We ran r²SCAN+rVV10 on electron self-trapping in Na2CaP2S6·8H2O [C2/c] and found that its polaron stabilization energy is 0.67 eV, its energy level below the conduction band minimum is 2.19 eV and its lattice distortion energy is 1.52 eV.